Task: estimate the B2GP-PLYP-D3(BJ)//ωB97X-D3(BJ) result for the gas-phase dissociative electron attachment e⁻ + SH(NMe2) → SH + NMe2⁻ (remark: not checked against measurements).
Answer: thermochemical threshold at 0 K 1.99 eV

Task: estimate the CCSD(T)//ωB97X-D3(BJ) result for the gas-phase dissociative ionization e⁻ + GeCl3I → GeCl2I + Cl⁺ + 2 e⁻ (remark: not checked against measurements).
Answer: thermochemical threshold at 0 K 16.61 eV

Q: What does PBE0-D3(BJ)//ωB97X-D3(BJ) give for the dissociative attachment process e + HfH2F2 → H⁻ + HfHF2 in the gas phase (remark: not checked against measurements)?
A: The thermochemical threshold at 0 K is 2.71 eV.

Q: What does PBE0-D3(BJ)//ωB97X-D3(BJ) give for the polar dissociation of an isolated GeClI molecule to GeI⁺ and Cl⁻ by electron impact (remark: not checked against measurements)?
A: The thermochemical threshold at 0 K is 7.67 eV.

Q: What does CCSD(T)//ωB97X-D3(BJ) give for the electron-induced dipolar dissociation of gaseous GeH3(SH) into GeH3⁺ and SH⁻ (remark: not checked against measurements)?
A: The thermochemical threshold at 0 K is 9.01 eV.

Q: What does r2SCAN-D4//ωB97X-D3(BJ) give for the electron-induced cleavage of a free RuF(CO) molecule into neutral RuF, the CO⁺ fragment ion and 2 outgoing electrons (remark: not checked against measurements)?
A: The thermochemical threshold at 0 K is 16.29 eV.

Task: estimate the B2GP-PLYP-D3(BJ)//ωB97X-D3(BJ) result for the electron-induced dipolar dissociation of gaseous GeF(NH2) into GeF⁺ and NH2⁻ (remark: not checked against measurements).
Answer: thermochemical threshold at 0 K 10.70 eV

Q: What does B2GP-PLYP-D3(BJ)//ωB97X-D3(BJ) give for the gas-phase dissociative electron attachment e⁻ + SH(NEtMe) → S(NEtMe) + H⁻ (remark: not checked against measurements)?
A: The thermochemical threshold at 0 K is 2.29 eV.